Simulation summary

Within SevenNet-l3i5 (machine-learned potential), the (110) surface of Ti2MnCo (P4/mmm) (6.2 Å film) is found to have a γ_surf of 1.81 J/m2.
Within PET-OMat-S+D3(BJ) (machine-learned potential), the (010) surface of GeSi3O8 (Immm) (9.1 Å film) is found to have a γ_surf of 1.58 J/m2.
Within PET-OMAD-S (machine-learned potential), AgInSn(0 1 0) (#38) (film thickness 3.5 Å) is found to have a γ_surf of 0.59 J/m2.
α-Ta(1 1 0) (film thickness 16.3 Å) was studied in EAM (force field), where its γ_surf equals 1.76 J/m2. Measurements on Ta (bcc, Im-3m) find a mean surface energy of 2.9 J/m² (value for 0 K).
Within PET-OMat-S (machine-learned potential), ordered In0.5Ga0.5Sb(11-20) (#156) (film thickness 4.5 Å) is found to have a γ_surf of 0.30 J/m2.
Within PET-OMat-S (machine-learned potential), BeSnAs2(11-20) (#160) (film thickness 5.9 Å) is found to have a γ_surf of 0.61 J/m2.
Within DFT (LDA), the (010) surface of Fe2SbAsS2 (Pc) (17.4 Å film) (remark: doubtful: it includes the strain energy of another functional's geometry) is found to have a γ_surf of 1.37 J/m2.
Ti2N2O(0 1 0) (#36) (film thickness 6.1 Å) was studied in MACE-MPA-0 (machine-learned potential), where its γ_surf equals 1.23 J/m2.
Within AM05, Al3P2As(11-20) (#156) (film thickness 9.9 Å) (remark: doubtful: it includes the strain energy of another functional's geometry) is found to have a γ_surf of 0.89 J/m2.
Within AM05, the (11-20) surface of In3PAs2 (P3m1) (6.5 Å film) (remark: doubtful: it includes the strain energy of another functional's geometry) is found to have a γ_surf of 0.56 J/m2.
rock-salt LaS(0 0 1) (#225) (film thickness 5.8 Å) was studied in PBEsol+D3(BJ), where its γ_surf equals 1.06 J/m2.
Within DFT-PBEsol, the (001) surface of Ta4InTe4Se4 (F-43m) (11.0 Å film) is found to have a γ_surf of 0.29 J/m2.
TaRuO4(1 0 0) (#65) (film thickness 9.6 Å) was studied in DFT-PBE (remark: doubtful: it includes the strain energy of another functional's geometry), where its γ_surf equals 1.35 J/m2.
Within PET-OMAD-S (machine-learned potential), ordered Ta0.5Nb0.5(1 0 0) (#11) (film thickness 11.2 Å) is found to have a γ_surf of 2.56 J/m2.
Within DFT-PBE, hexagonal WN(11-20) (#187) (film thickness 8.5 Å) is found to have a γ_surf of 1.70 J/m2.
ordered In0.25Al0.75(1 1 0) (#47) (film thickness 9.6 Å) was studied in DFT-PBE, where its γ_surf equals 0.49 J/m2.
beta-ZrSi(0 1 0) (#63) (film thickness 19.9 Å) was studied in MACE-MPA-0 (machine-learned potential), where its γ_surf equals 1.87 J/m2.
Within rigid-ion Morse (force field), ordered Mg0.75Zn0.25O(11-20) (#156) (film thickness 8.2 Å) is found to have a γ_surf of 1.25 J/m2.
Ruddlesden–Popper KLaTiO4(1 0 0) (film thickness 5.7 Å) was studied in DFT-r2SCAN, where its γ_surf equals 1.02 J/m2.
The (001) surface of Ti2WSi6 (C222) (6.5 Å film) was studied in PET-MAD-S 1.6 (machine-learned potential), where its γ_surf equals 1.87 J/m2.
NiIrGe(0 0 1) (#129) (film thickness 18.3 Å) was studied in DFT-PBE (remark: doubtful: it includes the strain energy of another functional's geometry), where its γ_surf equals 1.51 J/m2.
The (110) surface of antifluorite Li2S (Fm-3m) (6.1 Å film) was studied in DFT-PBE, where its γ_surf equals 0.52 J/m2.
The (001) surface of monoclinic ZrO2 (P21/c) (10.4 Å film) was studied in DFT-PBE (remark: doubtful: it includes the strain energy of another functional's geometry), where its γ_surf equals 1.20 J/m2. Experiment gives ZrO2 (monoclinic, P21/c) a mean surface energy of 2.9 J/m² (surface enthalpy, hydrated surface, averaged over facets, calorimetry on nanoparticles).
Within DFT-PBEsol, rock-salt PbSe(0 0 1) (film thickness 9.1 Å) is found to have a γ_surf of 0.29 J/m2.
Within DFT (LDA), TiNbO4(1 0 0) (#113) (film thickness 9.4 Å) is found to have a γ_surf of 1.10 J/m2.
PdNiSi2(0 1 0) (#11) (film thickness 6.8 Å) was studied in MACE-MPA-0 (machine-learned potential), where its γ_surf equals 1.56 J/m2.
Within PET-OMat-S (machine-learned potential), ordered CdSe0.5Te0.5(11-20) (#156) (film thickness 6.7 Å) is found to have a γ_surf of 0.19 J/m2.
Sn4C3Ge(11-20) (#160) (film thickness 9.4 Å) was studied in PET-MAD-S 1.6 (machine-learned potential), where its γ_surf equals 1.09 J/m2.
Within LAK, ordered Mg0.5Cd0.25Zn0.25S(11-20) (#166) (film thickness 5.5 Å) (remark: doubtful: it includes the strain energy of another functional's geometry) is found to have a γ_surf of 0.91 J/m2.
Within WC, Ag2Se(1 0 0) (#63) (film thickness 9.0 Å) (remark: doubtful: it includes the strain energy of another functional's geometry) is found to have a γ_surf of 0.23 J/m2.
Within DFT (LDA), the (0001) surface of beta-Si3N4 (P63/m) (5.8 Å film) (remark: doubtful: it includes the strain energy of another functional's geometry) is found to have a γ_surf of 3.13 J/m2. Experimentally, Si3N4 (phase not stated) has a mean surface energy of 1.8 J/m² (clean powder).
Within DFT-r2SCAN, C2Si(11-20) (#156) (film thickness 4.4 Å) is found to have a γ_surf of 2.21 J/m2.